First-principles data

Ta2VC3(10-10) surface (P-3m1, no. 164), 10.8 Å film by MACE-MPA-0 (machine-learned potential) => specific surface energy 2.69 J m⁻²
Co3Ir(0001) surface (P63/mmc, no. 194), 6.2 Å film by PBE => density of states within about 0.2 eV of the Fermi energy 1.263 states/eV per atom, spin polarisation near the Fermi level -32.73 %, largest atomic spin magnetic moment 1.650 μB